Formula & Case & Method & Result \\
\hline
Mn_Sc at the Σ3 (112)[1-10] STGB in L1₂ Al$_3$Sc & GB solute coverage = 1.22 atoms nm⁻² & DFT (r2SCAN) & d$_{min}$(Mn-Al) 2.63 angstrom; normal expansion relative to the clean grain boundary -0.12 angstrom; Mn impurity moment 3.12 μ_B \\
Σ7(321)[-111] symmetric tilt GB of CsCl-type NiAl with Mn replacing Ni & GB solute coverage = 1.09 atoms nm⁻² & DFT (r2SCAN) & d$_{min}$(Mn-Al) 2.49 angstrom; d$_{min}$(Mn-Ni) 2.58 angstrom; Bader charge q$_B$ of the Mn impurity -0.11 e; normal expansion relative to the clean grain boundary 0.04 angstrom; Mn impurity moment 3.54 μ_B \\